Simulation summary

[DFT-r2SCAN] La2Pt4SnSb3 (space group P-4m2): DOS at the Fermi level = 0.43 per eV per atom
[DFT-r2SCAN] hexagonal MnGaAm3S7 (space group P63): DOS at the Fermi level = 0.47 per eV per atom
[DFT-r2SCAN] monoclinic ScNi3Si2 (space group C2/m): DOS at the Fermi level = 0.50 per eV per atom
[r2SCAN+rVV10] Ba2Pd2GaAl (space group Ibam): DOS at the Fermi level = 0.64 per eV per atom
[DFT-r2SCAN] tetragonal BaMgIrIn2 (space group P4/mmm): DOS at the Fermi level = 0.45 per eV per atom
[r2SCAN+rVV10] monoclinic CrW2Se4S2 (space group Pc): DOS at the Fermi level = 0.22 per eV per atom
[DFT-r2SCAN] cubic Mg2CuAg (space group Fm-3m): DOS at the Fermi level = 0.27 per eV per atom
[DFT-r2SCAN] orthorhombic CaAu10Bi (space group Pmmm): DOS at the Fermi level = 0.35 per eV per atom